At the r2SCAN+rVV10 level, MgH2F4 in P21/c, monoclinic shows a net magnetic moment of 0.00 μB per atom.
At the HSE06 level, NaMgAs in P4/nmm, tetragonal shows a calculated band gap of 1.83 eV.
At the r2SCAN level, PbZn26OS26 in P1, triclinic shows a formation energy of -0.97 eV per atom.
According to r2SCAN, CoGeAs in Pmn21, orthorhombic has a volume of 15.0 Å³ per atom.
At the r2SCAN+rVV10 level, Y2O2ICl in P4mm, tetragonal shows a formation energy of -3.25 eV per atom.
According to the study of a defect (r2SCAN, against HSE06's band edges, with one trapped carrier's self-interaction removed), Si on Ga's site in calcite-type GaBO3 in R-3c has a defect's formation energy in mid-gap, under the growth that favours it of 0.67 eV.
According to r2SCAN, the (331) surface of KPaIr2 in Fm-3m has a surface energy of 0.06 J/m².
At the r2SCAN level, Ca3Ga2N4 in C2/c, monoclinic shows a density of 4.27 g/cm³, an energy above competing phases of -36 meV/atom and a cohesive energy of 4.39 eV/atom. Measurements on it find a density of 4.211 g/cm³ (α, monoclinic, X-ray density).